Calculated properties

At the HSE06 hybrid DFT level, Sb on Si's site next to interstitial Si in diamond cubic Si (space group Fd-3m) (net spin 1 μB at charge +2 and 0 μB at charge +1) (remark: it has rearranged away from the named sites; the pair isn't bound at some charges; such values missed their lab check) shows an E(q = +2, R_eq of q = +1) − E(q = +2, R_eq of q = +2) of 0.21 eV, a Huang–Rhys factor on the q = +2 potential energy surface, starting from the q = +1 structure of 11, an effective phonon energy ħΩ in charge state +2, along the +2/+1 configuration coordinate of 19 meV, an E(q = +1, R_eq of q = +2) − E(q = +1, R_eq of q = +1) of 0.17 eV, a Huang–Rhys factor on the q = +1 potential energy surface, starting from the q = +2 structure of 10 and an effective phonon energy ħΩ in charge state +1, along the +2/+1 configuration coordinate of 17 meV.